Crystal	Case	Functional	Result
the transition state of the gas-phase ligand exchange TiI4 + Zn(C2H5)2 → Ti(C2H5)I3 + Zn(C2H5)I	singlet path	ωB97X-D3(BJ)	breaking titanium–iodine bond distance 2.52 Å; MBO(Ti–I) for the breaking bond 1.25; breaking zinc–carbon bond distance 1.98 Å; MBO(Zn–C) for the breaking bond 0.94; d(Ti–C) of the forming bond 3.22 Å; forming-bond Ti-C Mayer BO 0.09
vapor-phase conversion of TiF$_4$ and SiH$_2$I$_2$ into TiF$_3$I and SiH$_2$FI by exchange of ligands	-	ωB97X-D3(BJ)	d(Ti–I) of the new bond in the first product 2.52 Å; Mayer bond order of the new Ti-I bond in the first product 1.19; partial atomic charge (Hirshfeld) on Ti in product 1 0.66 e; r_Si–F (new bond in product 2) 1.60 Å; Mayer's bond order for the new silicon-fluorine bond in the second-listed product 1.11; Si Hirshfeld charge (product 2) 0.39 e